Calculated properties

Q: What does LDA give for P substituting for O in Zn2HfO4 (space group I41/amd) (1 in 16) (remark: doubtful)?
A: The total spin magnetic moment of the cell is 0.333 μB and the max. atomic spin moment ms is 0.181 μB.

Task: estimate the PBEsol result for As substituting for S in spinel CdAl2S4 (space group Fd-3m) (12.5% As).
Answer: a-axis lattice constant 10.34 Å, mean dopant–neighbour distance over the 4 closest atoms 2.511 Å and per-atom volume change ΔV/V0 2.438 %

Q: What does PET-OMat-S (machine-learned potential) give for In3GaP4 (space group P-43m)?
A: The mean atomic volume is 25.0 Å³ per atom.

Q: What does WC give for P substituting for Si (site 1 of 7) in SnSi7 (space group P3m1) (1 in 28)?
A: The average DOS within approximately ±0.4 eV of the Fermi level is 0.167 states/eV per atom.

Task: estimate the PBEsol result for LiBiSeTe (space group Pmn2_1) (remark: without LO-TO splitting).
Answer: highest-frequency Γ mode without LO–TO splitting 421 cm^-1

Task: estimate the PBE result for the B_i× defect in ZrCuSi2 (space group P4/nmm) (biaxially strained by -1% in the (001) plane (ordered-cell indices), supercell of 32 atoms, chemical potentials of the pure elements).
Answer: formation energy 0.59 eV

Task: estimate the PBEsol result for HfZrC2 (space group Pmmn).
Answer: average DOS within approximately ±0.4 eV of the Fermi level 0.150 states/eV per atom

Q: What does r2SCAN give for a nanosheet of Sn2GeTe5Se (remark: doubtful: it includes the strain energy of another functional's geometry)?
A: The formation energy per atom is -0.04 eV/atom.

Q: What does PBEsol give for a (110) slab of SrMgScCd (ca. 8 Å thick, outermost strontium exchanged for barium)?
A: The theoretical electronic band gap is 0.00 eV.

Q: What does PBEsol give for Ta substituting for Zr in HfZrO4 (space group Pban) (1 in 4)?
A: The energy of substitution is 3.34 eV.

Q: What does SevenNet-0 (machine-learned potential) give for BaSrCuO3 (space group Imm2)?
A: The B0 is 87 GPa.

Task: estimate the PBEsol result for a (1 1 0)-oriented surface of CsCl-type MnRh (film 12.7 angstroms in thickness).
Answer: vacuum work function 4.60 eV

Task: estimate the r2SCAN+D3(BJ) result for Sn substituting for In (site 3 of 3) in Ag7In3 (space group P3m1) (16.7% Sn).
Answer: average DOS within approximately ±0.4 eV of the Fermi level 0.305 states/eV per atom

Task: estimate the rVV10 result for Nb substituting for Mo in TaMoSe3Te (space group P3m1) (1 in 4).
Answer: energy of substitution -0.52 eV

Task: estimate the PBEsol result for Ti2SiGe (space group P2_1/m).
Answer: a-axis lattice constant 5.023 Å, b lattice parameter 3.633 Å and lattice constant c 13.41 Å

Q: What does PBE give for the Cs_i× defect in CsCl-type caesium iodide (32-site supercell, μ_Cs at the Cs-rich limit)?
A: The formation energy is 2.51 eV.